Computed values

According to DFT (r2SCAN), a Zn atom (bonded to 4 O; 2.00 Å from the defect) at an O vacancy (charge +2; the missing O was bonded to 2 In and 1 Zn; nearest metals Zn at 2.0 Å, In at 2.5 Å, In at 2.6 Å, Zn at 2.8 Å and Zn at 3.0 Å) in amorphous InGaZnO4 generated with a cooling rate of 270 K/ps (remark: not checked against measurements; a learned potential made the glass; includes a lasting rearrangement of the glass; without the cell's charged background, about 0.2 eV higher per unit of positive charge; with the core hole its sign may differ) has a Zn 1s binding energy shift in the initial-state approximation, relative to the Zn mean in the pristine film of -0.20 eV and an initial-state ΔBE(Zn 1s) vs. the same atom without the defect of -0.07 eV.